Calculated properties

According to transition-state theory on optB88-vdW//r2SCAN+rVV10, tetrakis(dimethylamido)hafnium adsorbed on a full inhibitor layer of benzotriazole (bound by benzotriazole + OH* → C6H4N3* + H2O; 4.2 per nm²), less one molecule per cell, on a-HfO2 slab with 6.7 surface OH per nm² (lateral cell area 1.19 nm², under 10 Pa of gas) (remark: not checked against measurements; one patch of a glass that a learned potential made; with estimated vibrations) has a common logarithm of the fraction of sites occupied by the intact molecule at equilibrium at 250 °C, disregarding reactions of -6.0.
At the optB88-vdW//r2SCAN+rVV10 level, H2 adsorbed on amorphous Al2O3 at 7.2 OH per nm² with surface O-MoOF3* formed via O-H* + MoOF4 → O-MoOF3* + HF (1.11 nm² periodic slab model) (remark: not checked against measurements; one patch of a glass that a learned potential made; the slab has a lower form) shows a molecular adsorption energy, E(surface + molecule) − E(surface) − E(molecule) of -0.10 eV.
At the transition-state theory on optB88-vdW//r2SCAN+rVV10 (no better than guessing on published processes) level, the initial uptake of dicarbonyl(cyclopentadienyl)cobalt with no inhibitor on bare Co(0001) vs. a-SiO2 (4.1 OH/nm²) (p_precursor = 10 Pa) (remark: r2SCAN+rVV10 missed its lab check on sticking probabilities; first steps on ideal surfaces, not a film's selectivity; one patch of a glass that a learned potential made; the slab has a lower form; this approach missed its lab check on selectivity; uptake on Co(0001) may be too high; uptake on SiO2 may be too low) shows a log10 of the uptake rate ratio of Co(0001) to SiO2 at 150 °C of 14.1, a log10 of the uptake rate ratio of Co(0001) to SiO2 at 250 °C of 12.3 and a log10 of the uptake rate ratio of Co(0001) to SiO2 at 350 °C of 11.0.
At the optB88-vdW//r2SCAN+rVV10 level, the reaction ZrCp(NMe2)3 → Zr(C5H5)(NMe2)2* + NMe2* (ZrCp(NMe2)3 = (cyclopentadienyl)tris(dimethylamido)zirconium) at a full inhibitor layer of butanethiol (bound by BuSH → C4H9S* + ½ H2; 5.6 per nm²) on clean TiN(100) (1.78 nm² periodic slab model) (remark: not checked against measurements; a surface atom is drawn up, over an unknown barrier; from a constrained structure, not a true saddle; its electronic state is in doubt; the inhibitors move aside, over an unknown barrier; the reference layer relaxed to a lower form) shows an ETS − E(separated reactants) of 5.35 eV, an activation barrier from the adsorbed state of 6.11 eV and a shift of the transition-state energy by the inhibitor, inhibited less uninhibited surface, each at its best site of 6.78 eV.
According to transition-state theory on rev-vdW-DF2//r2SCAN+rVV10, the reaction Hf(MeCp)2Me2 → HfC7H10* + C6H7* + CH3* (in which further bonds part too; Hf(MeCp)2Me2 = dimethylbis(methylcyclopentadienyl)hafnium) on bare ruthenium(0001) (lateral cell area 1.57 nm², under 10 Pa of gas) (remark: this method missed its lab check on sticking probabilities; a higher saddle may lie on the way; a lower path may exist; other bonds change too; the adsorbed molecule has a nearly broken bond; the saddle may be that of another motion) has an Ea(from adsorbed state, 250 °C) in the Arrhenius rate law of 0.08 eV and a log10 of the rate constant from the adsorbed state in s⁻¹ at 250 °C of 12.3.
According to transition-state theory on ωB97M-V//r2SCAN+rVV10, the reaction Mo(C6H6)(C6H6·H)* + H2 → Mo(C6H6·H)(H2)* + C6H6 (with the co-reactant's H-H bond parted) on methylated amorphous SiO2 (a model of SiOCH), with 2.8 Si-CH3 and 1.4 OH per nm², carrying the product of O-H* + Mo(C6H6)2 → O-Mo(C6H6)(C6H6·H)* (1.45 nm² cell, gas at 10 Pa) (remark: not checked against measurements; a lower path may exist; one patch of a glass that a learned potential made; the slab may have a lower form) has an Ea(from adsorbed state, 250 °C) in the Arrhenius rate law of 0.92 eV, a log10 of the rate constant from the adsorbed state in s⁻¹ at 250 °C of 2.3 and a log10 of the reactive uptake coefficient at 250 °C of -10.4.
According to rev-vdW-DF2//r2SCAN+rVV10, the reaction N-[C6H12BO2]* + Hf(NMe2)4 → N-Hf(NMe2)3* + [C6H12BO2]NMe2 (Hf(NMe2)4 = tetrakis(dimethylamido)hafnium) at a full inhibitor layer of pinacolborane (bound by HBpin + H* → BC6H12O2* + H2; 1.7 per nm²), less one molecule per cell, on amorphous Si3N4 with 4.3 NH2 and 4.3 NH per nm² (1.16 nm² cell) (remark: not checked against measurements; crowded by its periodic images; its edge-sharing tetrahedra may be unusually reactive; one patch of a glass that a learned potential made; the slab has a lower form) has an activation barrier from the adsorbed state of 2.34 eV.
At the transition-state theory on optB88-vdW//r2SCAN+rVV10 level, the reaction Ru(cymene)(chd) → C16H21Ru* + H* (by C-H scission, and then H2O leaves to the gas, taking the surface's OH with it; Ru(cymene)(chd) = (1,3-cyclohexadiene)(p-cymene)ruthenium) on wurtzite CoO(0001) with 5.7 bridging OH per nm² (a model of native cobalt oxide) (lateral cell area 1.40 nm², under 10 Pa of gas) (remark: r2SCAN+rVV10 missed its lab check on sticking probabilities; a lower path may exist; this method nearly closes the oxide's gap; with estimated vibrations) shows an Ea(from adsorbed state, 250 °C) in the Arrhenius rate law of 1.25 eV, a log10 of the rate constant from the adsorbed state in s⁻¹ at 250 °C of 0.1, a decadic logarithm of the reverse reaction rate constant, k in s⁻¹, at 250 °C of 7.7 and a log10 of the reactive uptake coefficient at 250 °C of -6.9.
According to transition-state theory on optB88-vdW//r2SCAN+rVV10, the reaction [C2H3O2]* + MoO2Cl2 → Cl* + [C2H3O2]MoO2Cl* at a full inhibitor layer of acetic acid (bound by AcOH → C2H3O2* + ½ H2; 7.2 per nm²) on bare platinum(111) (lateral cell area 1.67 nm², under 10 Pa of gas) (remark: not checked against measurements; a product has no bond to the surface, and might desorb; the product can fall back, so it assumes a further step that takes 1 s; with estimated vibrations) has a base-10 logarithm of the per-site net rate in s⁻¹ at 250 °C, assuming no competing reactions of -10.9, a base-10 logarithm of the per-site net rate in s⁻¹ at 400 °C, assuming no competing reactions of -9.4 and a base-10 logarithm of the per-site net rate in s⁻¹ at 550 °C, assuming no competing reactions of -10.0.
According to transition-state theory on r2SCAN+rVV10, the reaction [C2H5O]* + HfCl4 → Cl* + [C2H5O]HfCl3 at a full inhibitor layer of ethanol (bound by EtOH → C2H5O* + ½ H2; 7.8 per nm²), less one molecule per cell, on distorted bare cubic TaN(100) surface (lateral cell area 1.54 nm², under 10 Pa of gas) (remark: not checked against measurements; a higher saddle may lie on the way; an unconfirmed saddle; the ideal slab's distortion is peculiar to this cell; with estimated vibrations) has a log10 of the reactive uptake coefficient at 250 °C of -26.3.
According to HSE06-D3(BJ)//r2SCAN+rVV10, the reaction Si-H* + Hf(NEtMe)4 → Si-Hf(NEtMe)3* + HNEtMe (Hf(NEtMe)4 = tetrakis(ethylmethylamido)hafnium) on (110) face of silicon in which every outermost atom carries one hydrogen atom (1.25 nm² periodic slab model) (remark: not checked against measurements; crowded by its periodic images) has an overall reaction energy, separated reactants to separated products of -0.38 eV.
According to RPBE//r2SCAN+rVV10, the reaction Hf(NMe2)4 → C8H23HfN4* + H* (by C-H scission; Hf(NMe2)4 = tetrakis(dimethylamido)hafnium) on bare iridium(111) (1.02 nm² periodic slab model) (remark: not checked against measurements) has an adsorbed-product state energy with respect to the isolated reactants (with annealing of the surface) of 0.15 eV.
According to r2SCAN+rVV10, the reaction Ru(cymene)(chd) → Ru(cymene)* + chd (Ru(cymene)(chd) = (1,3-cyclohexadiene)(p-cymene)ruthenium) on hydroxylated monoclinic ZrO2(-111), with 4.5 bridging OH per nm² (1.33 nm² cell) (remark: not checked against measurements; other bonds change too) has a reaction energy before product desorption, relative to the separated reactants of 0.28 eV, an overall reaction energy, separated reactants to separated products of 0.93 eV and a by-product desorption energy of 0.64 eV.
At the optB88-vdW//r2SCAN+rVV10 level, the reaction Si-H* + HfCp(NMe2)3 → Si-NMe2* + HfH(C5H5)(NMe2)2 (HfCp(NMe2)3 = (cyclopentadienyl)tris(dimethylamido)hafnium) on (0001) face of 4H-SiC with a single hydrogen atom on every outermost silicon (0.98 nm² periodic slab model) (remark: r2SCAN+rVV10 missed its lab check on barriers; on the hexagonally stacked one of this polytype's two terraces) shows an activation barrier from the adsorbed state of 2.98 eV and an ETS − E(separated reactants) of 2.15 eV.
At the r2SCAN+rVV10 level, the reaction HfCl4 → HfCl3* + Cl* at a full inhibitor layer of butanethiol (bound by BuSH → C4H9S* + ½ H2; 6.1 per nm²) on bare tungsten(110) (1.48 nm² periodic slab model) (remark: not checked against measurements; the top may be a constrained point on the way into the layer) shows an ETS − E(separated reactants) of 3.41 eV and a shift of the transition-state energy by the inhibitor, inhibited less uninhibited surface, each at its best site of 6.43 eV.
At the HSE06-D3(BJ)//r2SCAN+rVV10 level, the reaction Mo(CO)2(NO)* + H2 → MoH(CO)2(NO)* + H* (with that H on an atom that held the fragment) on amorphous WO3 with 4.1 OH per nm² (a model of tungsten's native oxide), carrying the product of O-H* + Mo(MeCp)(CO)2(NO) → O-Mo(CO)2(NO)* + MeCpH (1.46 nm² cell) (remark: not checked against measurements; one patch of a glass that a learned potential made; the path was followed in a higher electronic state; the precursor's own reaction is doubtful) shows a reaction energy before product desorption, relative to the separated reactants of 0.95 eV.
According to transition-state theory on r2SCAN+rVV10, the reaction [C4H9S]* + MoO2Cl2 → Cl* + [C4H9S]MoO2Cl at a full inhibitor layer of butanethiol (bound by BuSH + OH* → C4H9S* + H2O; 5.8 per nm²), less one molecule per cell, on hydroxylated hexagonal La2O3(0001) (10.0 OH/nm²) (lateral cell area 1.20 nm², under 10 Pa of gas) (remark: not checked against measurements; from a constrained structure, not a true saddle; other bonds change too; the products lie above the transition state; the slab has a lower form; the surface has many forms, and lower ones may exist; with estimated vibrations) has an Ea(from adsorbed state, 400 °C) in the Arrhenius rate law of 0.05 eV, a log10 A (s⁻¹), reaction from the adsorbed state, 400 °C of 11.3, a log10 of the rate constant from the adsorbed state in s⁻¹ at 400 °C of 10.9 and a log10 of the reactive uptake coefficient at 400 °C of -2.7.
According to transition-state theory on rev-vdW-DF2//r2SCAN+rVV10, the reaction O-H* + MoF6 → O-MoF5* + HF (with that O pulled off the surface in the product's settled form) on a-InGaZnO4 slab with 6.9 surface OH per nm² (lateral cell area 1.16 nm², under 10 Pa of gas) (remark: not checked against measurements; a lower, reacted state exists; one patch of a glass that a learned potential made; other bonds change too; the slab has a lower form; with estimated vibrations) has an Arrhenius activation energy for desorption of the gaseous product at 250 °C of 0.84 eV and a base-10 logarithm of the product desorption rate constant in s⁻¹ at 250 °C of 8.3.
At the transition-state theory on r2SCAN+rVV10 level, the reaction O-H* + Mo(NtBu)2(NMe2)2 → O-Mo(NtBu)2(NMe2)* + HNMe2 (Mo(NtBu)2(NMe2)2 = bis(tert-butylimido)bis(dimethylamido)molybdenum) on amorphous RuO2 film on Ru(0001) bearing 3.8 OH/nm² (model of the native oxide on Ru) (lateral cell area 1.57 nm², under 10 Pa of gas) (remark: this method missed its lab check on sticking probabilities; a lower path may exist; one patch of a glass that a learned potential made) shows a decadic logarithm of the reverse reaction rate constant, k in s⁻¹, at 250 °C of 10.2 and a log10 of the reactive uptake coefficient at 250 °C of 0.0.
At the r2SCAN+rVV10 level, HfCl4 adsorbed on Si0.5Ge0.5(100), with OH on each dimer's Si and H on its Ge, on alternate sides of the row (1.22 nm² cell) (remark: one random arrangement of the alloy) shows a Δμ per cell on adsorption (positive for positive end outward) of -0.53 e Å, a ZPVE contribution to the adsorption energy of 0.03 eV and an adsorption entropy from harmonic vibrational frequencies at 250 °C and 1 bar of -177 J/(mol K).
At the r2SCAN+rVV10 level, a full inhibitor layer of (dimethylamino)trimethylsilane (bound by SiMe3(NMe2) → SiC5H14N* + ½ H2) on bare tetragonal W2N(001) (β-Mo2N structure type) (in-plane cell area 1.46 nm², areal density of 2.0 molecules/nm²) (remark: the slab has a lower form) shows an average carbon–tungsten distance for the bonds that attach the adsorbate to the surface of 2.22 Å, an average nitrogen–tungsten distance for the bonds that attach the adsorbate to the surface of 2.37 Å, an average total Bader charge of the largest chemisorbed fragment of a molecule of -0.57 e and a change in surface dipole moment per simulation cell from the uninhibited surface (positive when its positive end faces outward) of 1.09 e Å.
According to transition-state theory on optB88-vdW//r2SCAN+rVV10, the reaction Hf(NMe2)4 → Hf(NMe2)3* + NMe2* (Hf(NMe2)4 = tetrakis(dimethylamido)hafnium) at a full inhibitor layer of pyridine (bound by pyridine → C5H4N* + H*; 2.0 per nm²) on Mo native oxide, modeled as a-MoO3 with 4.1 OH/nm² (lateral cell area 1.46 nm², under 10 Pa of gas) (remark: not checked against measurements; a surface atom is drawn up, over an unknown barrier; from a constrained structure, not a true saddle; its electronic state is in doubt; one patch of a glass that a learned potential made; with estimated vibrations) has a log10 of the rate constant from the adsorbed state in s⁻¹ at 250 °C of 9.0.